DFT results

## Ge2O8Ra3Zn [P-3m1]
DFT (r2SCAN) results
theoretical minimum vertical band gap in the presence of SOC: 3.60 eV

## LuO3Sc [P6_3cm]
DFT (r2SCAN) results
energy separation ΔE to the next valence band: 0.03 eV

## PdSrZn6 [P4/mmm]
DFT (r2SCAN) results
strontium electric field gradient (Vzz): 1.86 ×10²¹ V/m²
Sr quadrupolar asymmetry parameter ηQ: 0.00
modulus of the strontium nuclear quadrupole coupling e²Qq/h: 13.7 MHz
highest ν_NQR(Sr): 2.29 MHz
palladium electric field gradient (Vzz): 1.41 ×10²¹ V/m²
Pd quadrupolar asymmetry parameter ηQ: 0.00

## Al4Au3La2Pd [P-4m2]
DFT (r2SCAN) results
NN Au–Al separation: 2.56 angstrom
NN Pd–Al separation: 2.56 angstrom
NN La–Au separation: 3.37 angstrom